{"compound": "ordered BaSi₀.₂₅Ge₀.₇₅", "space_group": "Cm", "method": "rMS-RPBEl", "electronic density of states near the Fermi level (within about 0.2 eV) [states/eV per atom]": 0.290}
{"compound": "MnCo2PdNi4", "space_group": "P-4m2", "method": "LDA", "electronic density of states near the Fermi level (within about 0.2 eV) [states/eV per atom]": 1.589, "spin polarization near the Fermi level [%]": -24.88, "largest local magnetic moment (spin contribution) [μ_B]": 2.508}
{"compound": "Ni4Ru3Al", "space_group": "Pmmm", "system": "+0.75% biaxial strain in the (001) plane", "method": "WC", "electronic density of states near the Fermi level (within about 0.2 eV) [states/eV per atom]": 1.207}
{"compound": "Sn₂CuPd₂Au", "space_group": "P3m1", "system": "+1% axial strain along [1-100] at fixed cross-section", "method": "GAM", "electronic density of states near the Fermi level (within about 0.2 eV) [states/eV per atom]": 0.312, "E(ε) − E(0) [meV/atom]": 0.779, "uniaxial normal stress (compression negative) [GPa]": 1.751}
{"compound": "MgPd2Ag", "space_group": "P4/mmm", "method": "r2SCAN+D3(BJ)", "electronic density of states near the Fermi level (within about 0.2 eV) [states/eV per atom]": 0.246, "average Fermi velocity [10⁵ m/s]": 8.123}
{"compound": "Pt₇Rh₂", "space_group": "P-31m", "method": "HISS", "electronic density of states near the Fermi level (within about 0.2 eV) [states/eV per atom]": 1.203}
{"compound": "NiPtMn₂N", "space_group": "P4/mmm", "system": "at p = 10 GPa", "method": "r2SCAN", "electronic density of states near the Fermi level (within about 0.2 eV) [states/eV per atom]": 0.376, "spin polarization near the Fermi level [%]": -36.93, "Hill shear modulus [GPa]": 111.5, "Hill-averaged Young's modulus [GPa]": 288.3, "elastic stiffness coefficient c11 [GPa]": 381.9, "elastic stiffness coefficient c12 [GPa]": 121.6}
{"compound": "In₂PdMg₅", "space_group": "I4/mmm", "system": "biaxially strained by +0.5% in the (001) plane", "method": "PBEsol", "remark": "doubtful", "electronic density of states near the Fermi level (within about 0.2 eV) [states/eV per atom]": 0.332}
{"compound": "Cu₂Co", "space_group": "P-3m1", "system": "ε_biax = +3% in the (0001) plane, all other strains zero", "method": "LDA", "electronic density of states near the Fermi level (within about 0.2 eV) [states/eV per atom]": 0.868, "average Fermi velocity [10⁵ m/s]": 3.618, "spin polarization near the Fermi level [%]": -58.62, "largest local magnetic moment (spin contribution) [μ_B]": 1.521, "magnetocrystalline anisotropy per atom (positive favours an easy axis over an easy plane) [meV/atom]": 0.010, "uniaxial magnetocrystalline anisotropy constant Ku (positive for easy axis) [MJ/m³]": 0.142}
{"compound": "Co₂PtAl₅", "space_group": "I4/mmm", "method": "PBEsol", "electronic density of states near the Fermi level (within about 0.2 eV) [states/eV per atom]": 0.509, "Hill shear modulus [GPa]": 58.95, "Hill-averaged Young's modulus [GPa]": 157.3, "elastic stiffness coefficient c11 [GPa]": 268.8, "elastic stiffness coefficient c12 [GPa]": 85.77, "elastic stiffness coefficient c13 [GPa]": 143.1}
{"compound": "OsSn2", "space_group": "I4/mcm", "system": "+1.5% uniaxial strain along [100]", "method": "OFR2", "electronic density of states near the Fermi level (within about 0.2 eV) [states/eV per atom]": 0.802}
{"compound": "Nb₂SiC", "space_group": "P6₃/mmc", "method": "LDA", "electronic density of states near the Fermi level (within about 0.2 eV) [states/eV per atom]": 0.356}
{"compound": "Cr₃Ta₂C₂N₃", "space_group": "P3m1", "system": "biaxially strained by -0.75% in the (0001) plane", "method": "SCAN+rVV10", "electronic density of states near the Fermi level (within about 0.2 eV) [states/eV per atom]": 0.228, "E(ε) − E(0) [meV/atom]": 2.628, "average in-plane stress (tensile positive) [GPa]": -5.773}
{"compound": "TaZrSc₂N₄", "space_group": "P2/m", "system": "uniaxial [001] strain of +1.5%", "method": "PBEsol", "electronic density of states near the Fermi level (within about 0.2 eV) [states/eV per atom]": 0.271, "E(ε) − E(0) [meV/atom]": 2.933, "uniaxial normal stress (compression negative) [GPa]": 5.776}
{"compound": "PtPb₄Se₂Te₃", "space_group": "I4mm", "method": "r2SCAN+rVV10", "electronic density of states near the Fermi level (within about 0.2 eV) [states/eV per atom]": 0.225}
{"compound": "Ti₂Ca₂O₅", "space_group": "P4/mmm", "method": "r2SCAN", "electronic density of states near the Fermi level (within about 0.2 eV) [states/eV per atom]": 0.295, "Hill shear modulus [GPa]": 77.34, "Hill-averaged Young's modulus [GPa]": 199.0, "elastic stiffness coefficient c11 [GPa]": 335.1, "elastic stiffness coefficient c12 [GPa]": 168.8, "elastic stiffness coefficient c13 [GPa]": 71.93}
{"compound": "PdHf", "space_group": "P4/nmm", "method": "r2SCAN", "electronic density of states near the Fermi level (within about 0.2 eV) [states/eV per atom]": 0.757, "average Fermi velocity [10⁵ m/s]": 2.689, "Hill shear modulus [GPa]": 57.10, "Hill-averaged Young's modulus [GPa]": 151.2, "elastic stiffness coefficient c11 [GPa]": 183.5, "elastic stiffness coefficient c12 [GPa]": 128.3}
{"compound": "CuPt₆Zr", "space_group": "P4/mmm", "system": "at p = 8 GPa", "method": "HSE06", "electronic density of states near the Fermi level (within about 0.2 eV) [states/eV per atom]": 0.581}
{"compound": "Ta₄SiC₂P", "space_group": "P-6m2", "method": "LDA", "electronic density of states near the Fermi level (within about 0.2 eV) [states/eV per atom]": 0.270}
{"compound": "Ir₂B₃", "space_group": "P6₃/mmc", "method": "r2SCAN", "electronic density of states near the Fermi level (within about 0.2 eV) [states/eV per atom]": 0.210}
{"compound": "Sn₂Zr", "space_group": "P6₄22", "method": "vdW-DF2", "electronic density of states near the Fermi level (within about 0.2 eV) [states/eV per atom]": 0.448}
{"compound": "Cu₂Y₂Cd", "space_group": "P4/mbm", "system": "constrained to the MgY₂Cu₂ lattice", "method": "vdW-DF2", "electronic density of states near the Fermi level (within about 0.2 eV) [states/eV per atom]": 0.990}
{"compound": "In₂CsP", "space_group": "I4₁/amd", "method": "PBEsol", "electronic density of states near the Fermi level (within about 0.2 eV) [states/eV per atom]": 0.689}
{"compound": "ordered Hf₀.₂₅Zr₀.₇₅N", "space_group": "C2/m", "system": "+1.5% axial strain along [100] at fixed cross-section", "method": "LDA", "electronic density of states near the Fermi level (within about 0.2 eV) [states/eV per atom]": 0.320}